InGeSb2 in R-3m was studied in LDA (remark: doubtful: it includes the strain energy of another functional's geometry), where its heat of formation equals 0.06 eV per atom.
PtSiP2 in P-4m2 was studied in PET-OMat-S (machine-learned potential) (remark: without LO-TO splitting), where its highest-frequency Γ mode without LO–TO splitting equals 483 cm⁻¹.
In experiments on ZnS (2H, P63mc) at ambient pressure, the band gap is 3.91 eV (2 K, gap at Gamma). Within DD-r2SCANH, 2H-ZnS (4 GPa) is found to have a theoretical energy gap of 4.14 eV.
Within GGA-PBEsol, MgSn5 in P-62m (+2.25% uniaxial deformation along [0001], cell otherwise fixed) (remark: doubtful) is found to have an E_strained − E_unstrained of 3.375 meV/atom.
Within TM, ordered InSbS1.5Se1.5 in R3m is found to have a hole conductivity effective mass (directional harmonic mean) of 0.873 mₑ.
Within HSE, CsRb3TeHI in Imm2 (+3% shear strain between [100] and [010]) is found to have a theoretical direct gap Eg,dir of 2.846 eV.
wurtzite CdO in P6_3mc was studied in PET-OMAD-S (machine-learned potential), where its energy relative to zinc blende equals -12.02 meV/atom.
Mg3Pt2Au in P4/mmm ((110) in-plane biaxial strain of -0.75%) was studied in HSE, where its theoretical energy gap equals 0.00 eV.
Ba5Sb3P in Cmc21 was studied in GGA-PBEsol, where its highest Gamma-point phonon wavenumber of the calculated cell equals 250.2 cm⁻¹ and its ΔH_mix relative to Ba5P4 (Cmce) and Ba5Sb4 (Cmce) equals 36.63 meV/atom.
Within PET-OMAD-S (machine-learned potential), ordered Al0.6Ga0.4Sb0.4As0.6 in Cm ((001) in-plane biaxial strain of +1%) is found to have a lowest optical phonon frequency at Γ (imaginary shown as negative) of 52.75 cm⁻¹.
Within revTPSS, Nb2PtAu in Cmmm is found to have an average DOS within approximately ±0.2 eV of the Fermi level of 0.655 states/eV per atom and an average Fermi velocity of 5.047 10⁵ m/s.
Within SG4, TiSn in I4/mmm is found to have a mean atomic volume of 21.0 Å3/atom.
Within r²SCAN, In4AlSb5 in I-4m2 is found to have a mean atomic volume of 34.0 Å3/atom.
Within r2SCAN+SOC, ZrAuGa in P6_3mc is found to have a heat of formation of -0.73 eV per atom.
Within TASK, ordered Cs0.5Rb0.5CdAs in P-3m1 is found to have a hole conductivity effective mass (directional harmonic mean) of 0.108 mₑ.
Within HSEsol, YPd2Sn in Fm-3m (at 10 GPa) is found to have a lowest optical phonon frequency at Γ (imaginary shown as negative) of 83.09 cm⁻¹.